r2SCAN run on Ta2Si [I4/mcm], free-standing 0.41 nm thick (100) film, 4 atomic layers, both faces Si-terminated (remark: not checked against measurements) finished: excess energy over the bulk crystal (0 K, surplus atoms referred to diamond Si) = 1.141 eV/atom, excess energy per nominal surface area (0 K, surplus atoms referred to diamond Si) = 2.34 J/m²
PBEsol on rescaled r2SCAN geometries run on Cu3Al [Pmmn], free-standing 0.76 nm diameter [100] nanowire, with the a axis shorter than b, 16 atoms per repeat, as Al4Cu12 (remark: not checked against measurements) finished: excess energy over the bulk crystal (0 K) = 0.726 eV/atom, excess energy per nominal surface area (0 K) = 1.86 J/m²
RPBE on rescaled r2SCAN geometries run on Re [P63/mmc], free-standing 0.67 nm thick (0001) film, 3 atomic layers (remark: not checked against measurements) finished: excess energy over the bulk crystal (0 K) = 0.744 eV/atom, excess energy per nominal surface area (0 K) = 2.67 J/m²